crystal; symmetry; system; functional; remark; bond distance r_Sr–O (bond with the largest elongation, ε_tensile = 27.5%) [Å]; bond distance r_Sr–O (bond with the largest elongation, ε_tensile = 30%) [Å]; bond distance r_Sr–O (bond with the largest elongation, ε_tensile = 32.5%) [Å]; bond distance r_Sr–O (bond with the largest elongation, ε_tensile = 35%) [Å]; bond distance r_Sr–O (bond with the largest elongation, ε_tensile = 37.5%) [Å]; bond distance r_Sr–O (bond with the largest elongation, ε_tensile = 40%) [Å]
SrTiO3; Pm-3m; cubic perovskite structure, in tension along [111], other stresses relaxed; DFT-r2SCAN; "in r2SCAN the structure is unstable, or nearly so, even before it's strained; run without spin, though a magnetic state lies lower at the highest stress"; 3.256; 3.304; 3.353; 3.403; 3.452; 3.502